Calculations on the reaction Rh(acac)(CO)2* → Rh(CO)2* + acac* on Rh(211) precovered with 7.9 NH per nm² (1.78 nm² cell, acac: acetylacetonate) with RPBE//rev-vdW-DF2 (remark: DFT didn't follow the whole path; it binds differently on the clean surface) yield a change in transition-state energy from the clean surface, with both energies relative to the gas of 2.56 eV. With r2SCAN, we obtain for Si on P's site at the Ga core of the 30° Shockley partial in GaP (space group F-43m) (Burgers vector 1/6⟨112⟩, line along ⟨110⟩, glide plane (111), core structure: glide set, with its core atoms paired along the line, one defect per 15.4 Å of line) a nearest-neighbor distance of Si in bulk, q = -1 of 2.35 Å and a Lowdin charge of Si, bulk defect in charge state -1 of -0.08 e. Calculations on the reaction Si2Cl6* → SiCl2SiCl3* + Cl* on Si-terminated IrSi(011) (axes b < a < c) precovered with 3.8 PF3 per nm² (1.57 nm² cell) with harmonic transition-state theory on r²SCAN+rVV10//rev-vdW-DF2 (remark: the same calculation in rev-vdW-DF2 missed its lab check on clean surfaces' barriers; the saddle has no imaginary mode on a rigid slab; the saddle is mainly another motion than the bond's breaking; may be too fast, as any rise to the separated fragments isn't counted) yield a log10 of the forward rate coefficient in s⁻¹ at 200 °C of -1.6, a log10 of the forward rate coefficient in s⁻¹ at 300 °C of 0.8, a log10 of the forward rate coefficient in s⁻¹ at 400 °C of 2.5 and a log10(reaction probability per collision from the gas) at 300 °C, site blocking by the layer ignored of -11.2. With DD-r²SCAN + one-dimensional multiphonon theory with HSE06 coupling, we obtain for the nitrogen-lithium pair (N(O)–Li(Zn)) in InGaZnO4 (space group P2/m) (cation-ordered structure, O site coordinated by 2 Ga + 2 Zn (mean distance 2.03 Å), total magnetic moment 1 μB for q = +1 and 0 μB for q = 0) (remark: one charge is never the lowest (negative U); from an extrapolated curve; such values missed their lab check badly, and real capture can be far faster) a σ_p (direct multiphonon, 300 K, q = 0) of 5.1e-16 cm². With rev-vdW-DF2//r²SCAN+rVV10, we obtain for the etch step O3(g) → O (on 1 Se) + O2 (near the surface, with no covalent bond to it) (O3 breaking its O-O bond) on WSe2 (monolayer) (surface unit cell of 1.51 nm²) (remark: not checked against measurements; its electronic state is in doubt) a reaction energy referenced to the separated reactants of -1.02 eV. With DD-r²SCAN, we obtain for the fluorine-zinc pair (F(i)–Zn(Si)) in Si (ground-state structure at each charge state q) a defect relaxation volume in charge state -1 at E_F = E_VBM of 14.8 Å³, an Ω_rel for q = -1 with E_F at the conduction-band minimum of 17.6 Å³, a minimum dE_f/dε over defect orientations for biaxial tensile strain in the (001) plane, q = -1, E_F at the VBM of -120 meV/%, a maximum dE_f/dε over defect orientations for biaxial tensile strain in the (001) plane, q = -1, E_F at the VBM of -112 meV/%, a rate of change of the formation energy with uniaxial-stress tensile strain along [110], q = -1, Fermi energy at the valence band edge, lowest value over orientations of -93 meV/% and a maximum strain derivative of the defect formation energy over orientations, uniaxial tension along [110], charge state -1, Fermi level at the VBM of -20 meV/%. Calculations on a 6-layer stack of BN in Ab Bc Ca Bc Ca Bc stacking (sites labeled bottom to top, uppercase for anions and lowercase for cations) with LDA (remark: not checked against measurements) yield an interlayer gap d between layers 1 and 2 from the bottom, measured between facing atomic planes of 3.228 Å, an interlayer gap d between layers 2 and 3 from the bottom, measured between facing atomic planes of 3.232 Å, an interlayer gap d between layers 3 and 4 from the bottom, measured between facing atomic planes of 3.228 Å, an interlayer gap d between layers 4 and 5 from the bottom, measured between facing atomic planes of 3.228 Å and an interlayer gap d between layers 5 and 6 from the bottom, measured between facing atomic planes of 3.227 Å. Calculations on the phosphorus-aluminum pair (P(Ge)–Al(Ge)) in α-quartz GeO2 (space group P3_121) (ground-state structure at each charge state q) with HSE06 (remark: not checked against measurements) yield a defect relaxation volume for q = 0 of -5.1 Å³, a dE_f/dε for biaxial strain in the (001) plane, tension positive, q = 0 of 7 meV/%, a dE_f/dε for uniaxial stress ∥ [100] (ε > 0 in tension, q = 0, min. over orientations) of -14 meV/% and a rate of change of the formation energy with uniaxial-stress tensile strain along [100], q = 0, highest value over orientations of 19 meV/%. Calculations on an iridium interstitial (Ir(i)) in β-Si3N4 (space group P6_3/m) (charge +2, spin 1/2, about Ci symmetry, nucleus: N with 3 Si at 1.78 to 1.80 Å and 1 Ir at 2.26 Å, 2.26 Å from the atom with the most spin, mean of 2 alike) with PBEsol on HSE06 geometries yield a ¹⁴N isotropic hyperfine coupling constant of 2.37 MHz, a ¹⁴N anisotropic hyperfine constant b (A∥ = a + 2b) of 0.45 MHz, a ¹⁴N nuclear quadrupole coupling constant of 0.90 MHz and a spin density integrated over the atom's Voronoi cell of 0.004 electrons. With r2SCAN, we obtain for an In atom (bonded to 6 O; 2.53 Å from the defect) at interstitial H (charge +1; as a hydroxyl; nearest metals Zn at 2.3 Å, Zn at 2.3 Å, In at 2.5 Å, In at 2.6 Å and In at 2.7 Å) in amorphous In-Zn-O with In:Zn = 5:1 (remark: not checked against measurements; a learned potential made the glass; without the cell's charged background, about 0.2 eV higher per unit of positive charge; with the core hole its sign may differ) an In 1s XPS binding energy shift (initial-state approximation) referenced to the mean of all In sites in the defect-free film of -0.34 eV and an initial-state contribution to the In 1s binding energy shift, referenced to the same atom with no defect present of 0.31 eV. Calculations on the reaction Ru(CH2CHCHCH2)(PhEt)* + O* → Ru(PhEt)* + CH2CHCHCH2O* on Ru(10-11) (PhEt: ethylbenzene) with rev-vdW-DF2 (remark: this method missed its lab check; an adsorbate's ring lies on the surface, and has nearly left its metal; the barrier may be far too high, as the path may not begin at the reactant's lowest pose; an earlier saddle may be higher) yield a transition-state energy relative to the separately adsorbed reactants of 2.25 eV. With DD-PBE0 on HSE06 geometries, we obtain for the sulfur-boron pair (S(C)–B(C)) in 4H-SiC (4H polytype, charge 0, spin 1/2, on the hexagonal site of C and the quasi-cubic site of C, about C1 symmetry, nucleus: Si with 4 C at 1.88 to 1.89 Å, 2.72 Å from the atom with the most spin) (remark: probably depends on the cell's size; rough, as it's sensitive to the k-mesh; the isotropic part lacks core polarization) an isotropic ²⁹Si hyperfine parameter A_iso of -31.4 MHz and an axial component b of the ²⁹Si hyperfine tensor (A∥ = a + 2b) of -1.74 MHz. With r²SCAN ΔSCF, we obtain for F on O's site in wurtzite BeO (space group P63mc) (charge +1, atom: Be with 3 O at 1.59 to 1.60 Å and 1 F at 1.80 Å, 1.8 Å from the defect) (remark: such values missed their lab check, which had only other elements; functionals differ on Be's initial-state shifts) an initial-state contribution to the Be 1s core-level shift relative to the perfect crystal of 1.17 eV and a ΔE_B(Be 1s) due to final-state effects (vs. the pristine host) of 0.19 eV. With ωB97X-D3(BJ), we obtain for the transition state of the gas-phase protolysis MnCp2 + HI → MnCpI + CpH (sextet path) a distance between the H and C atoms of the bond being made of 1.97 Å and a Mayer bond order (MBO) of the H–C bond being formed of 0.10. With ωB97M-V/SMD//B3LYP-D4, we obtain for the splitting of Si(OH)3-OH at its Si-O bond by HF2⁻ dissolved in water (6 added explicit waters, c(etchant) = 1 mol/L, along the associative path) (remark: this method missed its lab check) an electronic energy of the exit-channel complex relative to the separated-reactant asymptote of -67.9 kJ mol⁻¹. Calculations on the reaction O-H* + Si2Cl6 → O-Si(SiCl3)Cl2* + HCl (first ligand exchange; SiCl3 = trichlorosilyl) on monoclinic HfO2(-111) hydroxylated to 2.3 terminal OH/nm² and 2.3 bridging OH/nm², with 2.3 H2O/nm² (1.31 nm² surface cell) with r²SCAN+rVV10 (remark: not checked against measurements) yield an E(separated products) − E(separated reactants) at the best site found of -0.92 eV. Calculations on the reaction O-AlMeCl* + H2O2 → O-AlCl(OMe)* + H2O (oxidant's insertion; following O-H* + AlMe2Cl → O-AlMeCl* + CH4; the grafted Al is bonded to one O and one OH of the surface) on α-cristobalite SiO2(101) with 4.9 single silanols per nm² (1.63 nm² cell) with r²SCAN+rVV10 (remark: not checked against measurements) yield a reactant adsorption energy (negative if bound) of -0.93 eV, a reaction energy from separated reactants to separated products of -3.82 eV, an E(separated products) − E(separated reactants) at the best site found of -4.00 eV, an energy change on going from infinitely separated reactants to surface-bound products, before any desorb of -4.42 eV and an energy cost of releasing the product molecule from the surface into the gas phase of 0.60 eV. With optB88-vdW//rev-vdW-DF2, we obtain for the reaction Co(acac)2* → Co(acac)* + acac* on Si-terminated CoSi2(111) precovered with 4.7 I per nm² (1.49 nm² cell, acac: acetylacetonate) (remark: the same calculation in rev-vdW-DF2 missed its lab check on clean surfaces' barriers; getting through the layer probably has a higher barrier) an activation energy (E_a) relative to the adsorbed reactant state of 0.16 eV and an E_TS − E(gas-phase reactant) of -1.02 eV. With transition-state theory on RPBE with r²SCAN+rVV10's prefactor, we obtain for one adsorbed Co atom on a (111)-oriented Au substrate compressed by 3% along both in-plane directions (remark: not checked against measurements; only a scale, as the barrier is under 3 kT) a site-to-site jump frequency per path along the easiest direction at 25 °C of 1.9e+12 s⁻¹, a site-to-site jump frequency per path along the easiest direction at 100 °C of 2e+12 s⁻¹, a site-to-site jump frequency per path along the easiest direction at 250 °C of 2.1e+12 s⁻¹ and a site-to-site jump frequency per path along the easiest direction at 400 °C of 2.2e+12 s⁻¹. Calculations on a dangling bond on a Ge atom back-bonded to three Ge atoms, with H added, near the interface between SiO2 and Ge(001) (Ge side of interface 2, d = 1.0 Å) with r2SCAN (remark: one site in one model; shallow levels aren't counted; a lower structure may be missing) yield a thermodynamically stable charge state across the entire band gap of Ge of 0.00 e. With RPBE on rescaled r²SCAN geometries, we obtain for a free-standing 2.94 nm thick (11-20) film of TaN (space group P-6m2) (20 atomic layers) a density of states at the Fermi level of 0.126 states/(eV atom). Calculations on the reaction AlCl3* → AlCl2* + Cl* on Al-terminated θ-CuAl2(001) precovered with 2.2 hfac per nm² (1.83 nm² cell, hfac: hexafluoroacetylacetonate) with RPBE//rev-vdW-DF2 (remark: the surface itself rearranges; counts from the reactant's rearranged layer; the search may have missed a lower arrangement of the layer; the clean surface's cell may differ in width) yield a change in transition-state energy from the clean surface, with both energies relative to the gas of 1.76 eV. Calculations on the recoil ejection of Br from the surface of reconstructed amorphous Al2O3 with OH, then OH replaced by Br at 0.9 per nm² (Br recoil perpendicular to and away from the surface, site 0.55 Å below the outermost atom, 1 Br–Al surface bond, cell area 1.11 nm², 0 K) with r²SCAN+rVV10 on r²SCAN geometries (remark: not checked against measurements; a learned potential made the glass) yield an energy cost of removing a neutral bromine atom with all atomic positions fixed of 5.17 eV. With r²SCAN+rVV10//rev-vdW-DF2, we obtain for SiHCl3 adsorbed on Si-terminated NbSi2(10-12) precovered with 6.5 Br per nm² (1.53 nm² cell) (remark: the same calculation in rev-vdW-DF2 missed its lab check on clean surfaces; the surface itself rearranges) a binding energy to the surface (negative if bound) of -0.37 eV. With LAK on r²SCAN geometries, we obtain for an O atom (bonded to 2 In and 1 Ga; 3.58 Å from the defect) at interstitial H (charge +1; as a hydroxyl; nearest metals In at 2.5 Å, Zn at 2.5 Å, Zn at 2.8 Å, In at 2.9 Å and In at 3.0 Å) in amorphous multicomponent oxide with In, Ga and Zn cations in a mole ratio of 3:2:1 (remark: such values missed their lab check; a learned potential made the glass) a ¹⁷O C_Q of 4.61 MHz. With r²SCAN ΔSCF on HSE06 geometries, we obtain for a Si atom (bonded to 4 O at 1.62 to 1.64 Å; 5.4 Å from the defect's centre; 4.0 Å into the amorphous SiO2 from the other interface) at interstitial H (charge +1; 4.7 Å into the amorphous SiO2 from the interface) in a stack of SiO2 on Si(001) with 1.5% biaxial tension (remark: atoms' shifts narrowly missed their lab check; one small model of the interface; the frozen core made Si's shifts 12% too large in test molecules) a Si 2p core-level shift (CLS) referenced to the same atom in the defect-free cell of 0.52 eV. Calculations on Ta(110)-supported Re6 cluster (most stable structure located, not reacted with the substrate) with r²SCAN+rVV10 (remark: this method missed its lab check) yield an energy released per atom when isolated adatoms aggregate into the cluster (positive if exothermic) of 0.29 eV, a detachment energy of one atom to an isolated adatom of 0.72 eV, a formation energy per atom relative to the bulk metal of 0.67 eV, a binding energy per atom relative to free atoms (positive = bound) of 7.29 eV, a ΔE of fission into supported clusters of size 4 and 2 of 1.27 eV and a ΔE of fission into supported clusters of size 3 and 3 of 1.39 eV. With r2SCAN, we obtain for a Zn atom (bonded to 4 O; 3.52 Å from the defect) at interstitial H (charge -1; as H on metal; nearest metals In at 1.8 Å, Zn at 2.7 Å, In at 2.8 Å, Zn at 2.9 Å and Zn at 2.9 Å) in amorphous In-Zn oxide (In:Zn = 1:5) (remark: such values missed their lab check; a learned potential made the glass; usually not the lowest form at this charge; includes a lasting rearrangement of the glass) a ⁶⁷Zn C_Q of 13.9 MHz and an electric-field-gradient (EFG) asymmetry η of 0.70. Calculations on Cl diffusion along the Σ13 (320)[001] symmetric tilt grain boundary in fcc Cu with RPBE (remark: the same calculation in r2SCAN missed its lab check) yield a relative energy of substitutional Cl, referenced to the most stable Cl state there of 0.25 eV, a relative energy of the substitutional Cl–vacancy pair on Cu sites, referenced to the most stable Cl state there of 0.00 eV and an excess energy of interstitial or interstitialcy Cl over the most favorable Cl state there of 0.45 eV. Calculations on the reaction Si-H + H2 → Si-H + H2 of one molecule with one Si-H bond in silicon-rich hydrogenated amorphous silicon nitride (SiN:H) with 13% H (modelled as Si52N56H16) (at one 1.49 Å bond picked as typical, with the attacked Si bonded to 1 H, 1 N and 2 Si, and the leaving H to 1 Si) with PBE0-D3(BJ) on r²SCAN+rVV10 geometries (remark: the glass is a bond-switching model) yield a calculated E_g (Γ point, unreacted cell without the molecule) of 4.08 eV, a calculated Γ–Γ gap of the periodic cell at the reactant-complex geometry of 4.07 eV, a calculated Γ-point band gap of the cell at the transition state of 4.02 eV and a calculated Γ-point electronic gap of the cell in the reaction's final state of 4.08 eV. With HSE06, we obtain for potassium adatom on free-standing single-layer 1T-SnSe2 (remark: such sites, shapes and spins missed their lab check) a spin magnetic moment per supercell, charge state +1 of 0.0 Bohr magnetons, a separation between the K atom and its closest neighbour, Se, for q = +1 of 3.36 Å, a height of the K atom above the outermost atomic plane (q = +1) of 2.53 Å and a net atomic charge of K from Bader analysis, charge state +1 of 0.91 e. With LDA + Kubo-Greenwood on PBEsol geometries, we obtain for Ti54N36O10 (amorphous) (prepared by melt quenching, static atoms) (remark: the same calculation in r2SCAN missed its lab check on glasses; one sample is partly crystalline; a learned potential made the glass) a residual electrical resistivity ρ_res of 238 micro-ohm cm.